KCuS (P63/mmc), neutral Cu interstitial, 24-atom cell by HISS → calculated occupied-unoccupied gap 1.097 eV, total magnetic moment per cell 1 Bohr magnetons, maximum spin magnetic moment on a single atom 0.130 Bohr magnetons
RuK2F2Cl4 (C2/m), cesium incorporated on the potassium sublattice (CsK), on 1 of 8 sublattice sites by HSE → calculated occupied-unoccupied gap 2.228 eV, total magnetic moment per cell 8 Bohr magnetons, maximum spin magnetic moment on a single atom 1.346 Bohr magnetons
gamma-nickel orthosilicate, lithium incorporated on the silicon sublattice (LiSi), on 1 of 4 sublattice sites by GGA-PBEsol (remark: doubtful) → calculated occupied-unoccupied gap 0.000 eV
chalcopyrite CdSiAs2 (I-42d), Bi substituting for Cd, 12.5% Bi by mBJ → calculated occupied-unoccupied gap 0.000 eV
ordered Si0.5Ge0.25Sn0.25 (P2/m), antimony incorporated on the silicon sublattice (SbSi) (next to 1 Ge and 3 Si), on 1 of 16 sublattice sites by HSE → calculated occupied-unoccupied gap 0.000 eV
Zn5Hg2S6Se (Cm), nitrogen incorporated on the sulfur sublattice (NS) (site 1 of 6), 16.7% N doping by r2SCAN50 → calculated occupied-unoccupied gap 0.000 eV
rhombohedral double perovskite NiMnLa2O6, cobalt incorporated on the nickel sublattice (CoNi), on 1 of 4 sublattice sites by HSE (remark: doubtful: the run may have ended in a false, metastable or unconverged electronic or spin state) → calculated occupied-unoccupied gap 0.000 eV, total magnetic moment per cell 19 Bohr magnetons, maximum spin magnetic moment on a single atom 3.124 Bohr magnetons
cadmium tin oxide (Cd6SnO8) (Fm-3m), neutral hydrogen at an interstitial site (H_i), supercell of 30 atoms by MS2 → calculated occupied-unoccupied gap 0.000 eV
InSbTe2 (R-3m), Bi substituting for Te, 12.5% Bi by HSE → calculated occupied-unoccupied gap 0.000 eV
UBaSi2O8 (Cmcm), neutral oxygen-site vacancy (VO) (site 3 of 5), supercell of 24 atoms by DD-r2SCANH → calculated occupied-unoccupied gap 2.960 eV, total magnetic moment per cell 2 Bohr magnetons
KAgRuF6 (P312), neutral K interstitial, 27-atom cell by LC-ωPBE → calculated occupied-unoccupied gap 0.000 eV, total magnetic moment per cell 5 Bohr magnetons, maximum spin magnetic moment on a single atom 1.191 Bohr magnetons
Ga5In2P3Sb4 (Cm) by HSE12s → calculated occupied-unoccupied gap 0.184 eV